- iridium (space group No. 225), P hopping between interstitial positions, at the highest-energy saddle point for 3D diffusion, P coordinated by 4 Ir: r2SCAN nearest P–Ir separation 2.04 Å, distance between the P atom and the closest Ir site of the perfect lattice 1.57 Å, jump length λ of the phosphorus atom 1.67 Å